| Formula | Space group | Theory | Directionally averaged hole effective mass (harmonic mean) [m₀] |
|---|---|---|---|
| LaGeTe3 | P-31m | r²SCAN+D3(BJ) | 0.684 |